compound & space group & theory & remark & result & experimental value \\
\hline
Rb1 S4 Ti1 Y1 & P2₁/m, no. 11 & r2SCAN+rVV10 & - & electron effective mass along [010] 1.1 mₑ; effective mass of electrons at an angle of 6° to the normal of the ab plane 5.6 mₑ; electron effective mass in a direction tilted 6 degrees from the a axis 6.4 mₑ & - \\
Cs1 O8 Ti1 W2 & C2/m, no. 12 & DFT-HSE06 & - & calculated minimum direct band gap 2.21 eV; calculated band gap with SOC 2.09 eV & - \\
Ga1 Li3 O6 Rh2 & C2/m, no. 12 & DFT-r2SCAN & - & me* 2.90 mₑ & - \\
Ba2 Pb1 Se4 Sr1 & P2/m, no. 10 & DFT-HSE06 & - & calculated band-gap energy 2.83 eV & - \\
SrLa2GeN & P4/mmm & r2SCAN+rVV10 & - & unscreened free-electron (Drude) plasma energy 3.39 eV; smallest principal Drude plasma energy ħω_p 3.06 eV; lowest plasmon frequency 11.55 eV; opaque-surface solar absorptance α_sol 57 %; luminous transmittance of a 10 nm thick film 35 %; spectral width of the indefinite-permittivity range 0.00 eV & - \\
Ac1 N3 Pu1 & C2/m, no. 12 & DFT-r2SCAN & - & electron density-of-states effective mass 4.7 mₑ; NC (300 K) 2.5e+20 cm^-3; separation between the lowest conduction band and the next one of the same spin 0.05 eV; mh 2.9 mₑ; hole DOS effective mass 5.8 mₑ; effective DOS Nv (T = 300 K) 3.5e+20 cm^-3 & - \\
Ca2NiN2 & I4/mmm & DFT-HSE06 & - & calculated minimum direct band gap 2.72 eV & - \\
Y4Bi3Se & Cmmm & r2SCAN+rVV10 & - & ε″ (interband, 3 eV) 12; ε″ (interband, 5 eV) 9.2 & - \\
CaSc2GaO & P4/mmm & DFT-r2SCAN & - & formation energy -1.54 eV per atom & - \\
Y6Zn2Bi & Immm & DFT-r2SCAN & - & reflectance at 450 nm 46 %; reflectance at 550 nm 50 %; reflectance at 633 nm 52 %; reflectance at 650 nm 53 % & - \\
Bi3 La1 Y2 & P3̄m1, no. 164 & r2SCAN+rVV10 & - & L* (CIELAB colour) 70; CIE a* 1; b* coordinate in CIELAB colour space -1; CIE 1976 a,b chroma 1 & - \\
Cu12GaGe3 & P4/mmm & DFT-r2SCAN & - & unscreened free-electron (Drude) plasma energy 7.61 eV; smallest principal Drude plasma energy ħω_p 6.96 eV; lowest plasmon frequency 16.92 eV; −ε1/ε2 at 633 nm 2.9; opaque-surface solar absorptance α_sol 21 %; luminous transmittance of a 10 nm thick film 45 % & - \\
Ni1 Pt5 Sc6 & Cmmm, no. 65 & DFT-r2SCAN & - & N(EF) 0.56 per eV per atom & - \\
F7 K1 Ti2 & P2/m, no. 10 & r2SCAN+U & - & shear elastic modulus 38.9 GPa; Young's modulus of elasticity 101 GPa; transverse contraction ratio 0.30; theoretical density 3.34 g/cc; inverse volume compressibility 81.5 GPa; universal anisotropic index 2.0 & - \\
Ga1 Sn2 Sr2 & C2/m, no. 12 & DFT-r2SCAN & - & unscreened free-electron (Drude) plasma energy 1.68 eV; smallest principal Drude plasma energy ħω_p 1.37 eV; lowest plasmon frequency 11.74 eV; opaque-surface solar absorptance α_sol 50 %; luminous transmittance of a 10 nm thick film 21 %; spectral width of the indefinite-permittivity range 0.00 eV & - \\
Ca1 Cr1 O3 & P1̄, no. 2 & r2SCAN+U & - & average Bader charge of Ca 1.59 e; average Bader charge of Cr 2.06 e; average Bader charge of O -1.22 e & - \\
Dy1 Ho3 Li4 S8 & R3̄m, no. 166 & DFT-HSE06 & 4f levels left out & calculated band-gap energy 2.87 eV & - \\
F7 Ti1 Y1 & P2₁/c, no. 14 & DFT-r2SCAN & - & main component Vzz of the EFG tensor at Y -4.99 ×10²¹ V/m²; EFG asymmetry (Y) 0.34; main component Vzz of the EFG tensor at Ti -0.84 ×10²¹ V/m²; EFG asymmetry (Ti) 0.22; magnitude of CQ(Ti) 5.02 MHz; frequency of the uppermost Ti NQR line 1.07 MHz & - \\
Bi1 C2 P1 Sc4 & P6̄m2, no. 187 & DFT-r2SCAN & - & shear elastic modulus 56.8 GPa; Young's modulus of elasticity 143 GPa; transverse contraction ratio 0.26; theoretical density 5.29 g/cc; inverse volume compressibility 99.5 GPa; universal anisotropic index 0.22 & - \\
IrSbSe & Pca21 & DFT-r2SCAN & - & shear elastic modulus 90.3 GPa; Young's modulus of elasticity 224 GPa; transverse contraction ratio 0.24; theoretical density 10.8 g/cc; inverse volume compressibility 142 GPa; universal anisotropic index 0.18 & IrSbSe (pyrite type, P213): density 11.04 g/cm³ (298 K, ordered, X-ray density) \\
C13H28N2O13 & P1 & r2SCAN+rVV10 & - & 2p orbital population per N atom (occupied states) 4.0; occupied N 2p band center relative to the valence band maximum -4.82 eV & - \\
Ag1 Ca3 Pt8 & R3m, no. 160 & DFT-r2SCAN & - & L* (CIELAB colour) 81; CIE a* 2; b* coordinate in CIELAB colour space 5; CIE 1976 a,b chroma 5 & - \\
Ag4 Au5 In1 & P4/mmm, no. 123 & DFT-r2SCAN & - & ε″ (interband, 0.5 eV) 69; ε″ (interband, 0.75 eV) 38; ε″ (interband, 1 eV) 24; ε″ (interband, 1.25 eV) 15; ε″ (interband, 1.5 eV) 13; ε″ (interband, 2 eV) 4.8 & - \\
In1 Si2 Sr5 & I4/mcm, no. 140 & DFT-r2SCAN & - & PDOS(EF) of strontium 4d orbitals per eV per atom of Sr 0.23; PDOS(EF) of indium 5s orbitals per eV per atom of In 0.003; PDOS(EF) of indium 5p orbitals per eV per atom of In 0.62; PDOS(EF) of silicon 3p orbitals per eV per atom of Si 0.50 & - \\